First-principles data

CoNi2Si6 (space group P-3m1) (-1.2% uniaxial strain along [0001]) was studied in DFT (PBEsol) (remark: doubtful), where its strain energy per atom equals 1.805 meV/atom. Within DFT (PBEsol), lead zirconate titanate 50/50 (Pb$_{2}$ZrTiO$_{6}$) (space group Pmm2) (+1.5% (010) biaxial strain, out-of-plane dimension fixed) is found to have a strain energy per atom of 3.989 meV/atom and an average in-plane stress (tensile positive) of 3.426 GPa.